| Formula | Theory | Remark | Energy penalty for substitutional occupancy by Nb relative to its most stable state there [eV] | Energy difference between the substitutional Nb–vacancy pair on Ru sites and the most stable state of Nb there [eV] |
|---|---|---|---|---|
| lattice diffusion of Nb in Ru | r²SCAN | this method missed its lab check | 0.00 | 2.68 |